DFT results

Calculations on a surface O atom (bonded to Si, and to Sb of the adsorbate; 0.4 Å below the adsorbate-free surface's top heavy atom) beside the adsorbed product of the step O-SbBr2* + H2O → O-SbBr(OH)* + HBr (earlier: SbBr3 binds at O-H and loses Br as HBr) on SiO₂(101) (α-cristobalite, single SiOH: 4.9 nm⁻²) (surface concentration Γ = 0.61 nm⁻²) with r²SCAN+rVV10 (remark: the product may have lower forms) yield a bond distance R(O–Si) of 1.61 Å and a bond length between surface O and adsorbate Sb of 1.93 Å.